When an In atom (bonded to 4 O at 2.00 to 2.22 Å) in InGaZnO4 in the amorphous state (undefected host, quenched structure no. 8) is calculated with r2SCAN with semicore states (remark: such values missed their lab check, which had only other elements; a learned potential made the glass), the ¹¹⁵In quadrupole coupling C_Q (eQV_zz/h) is -362 MHz. When an In atom (bonded to 5 O at 2.05 to 2.22 Å) in In2O3 in the amorphous state (undefected host, quenched structure no. 1) is calculated with r²SCAN (remark: such values missed their lab check, which had only other elements; a learned potential made the glass), the ¹¹⁵In quadrupole coupling C_Q (eQV_zz/h) is 160 MHz and the quadrupole asymmetry parameter η is 0.40.